- MgP4 (P21/c), (100) surface, ending in half a plane of Mg over P, from the bulk band edges: HSE06 EA 3.12 eV
- Ba1 C1 F2 O3 Zn1 (#176), (10-12) face, outermost layer F, subsurface O, from the bulk band edges: r2SCAN EA 1.91 eV
- Ba1 S3 Te1 (#62), (100) face, outermost layer Te, subsurface 3 S, from the bulk band edges: r²SCAN+rVV10 EA 2.83 eV
- Berthollet's salt (KClO3) (#62), (100) face, outermost layer O, subsurface Cl, from the bulk band edges: r2SCAN EA 0.72 eV
- Bi1 In1 O4 (#13), (110) face, outermost layer 2 O, subsurface BiIn, from the bulk band edges: HSE06 EA 7.35 eV
- ordered Mg0.5Zn0.5Te0.5Se0.5 (#160), (11-20) face, outermost layer MgZnTeSe, subsurface MgZnTeSe, from the bulk band edges: r²SCAN+rVV10 EA 3.41 eV
- In1 S1 Te1 (#14), (001) face, outermost layer In1 S1 Te1, subsurface In1 S1 Te1, from the bulk band edges: HSE06 EA 4.99 eV
- Gd3 O6 Sc1 (#148), (11-20) face, outermost layer a half-occupied layer of Gd, subsurface O, from the bulk band edges: HSE06 EA -1.62 eV